According to HSE06 on r2SCAN geometries, a Ga atom (bonded to 5 O; to 4 O without the defect; 2.51 Å from the defect) at interstitial H (charge -1; as a hydroxyl; nearest metals Zn at 2.4 Å, Zn at 2.4 Å, Ga at 2.5 Å, In at 2.9 Å and Ga at 2.9 Å) in low-density amorphous InGaZnO4 (5.53 g/cm³) (remark: such values missed their lab check; a learned potential made the glass; metals trap two of the electrons, and in HSE06 such forms are almost never as stable as charge +1; includes a lasting rearrangement of the glass) has a C_Q (e²qQ/h) of ⁷¹Ga of 21.5 MHz.